DFT results

Task: estimate the r2SCAN+rVV10 result for the reaction O-H* + SnH4 → O-SnH3* + H2 (first ligand exchange) on hydroxylated rutile SnO2(110), with 4.7 terminal OH and 4.7 bridging OH per nm² (1.29 nm² cell) (remark: sensitive to the slab's thickness).
Answer: formed Sn-O bond length in the final state (FS) 2.05 Å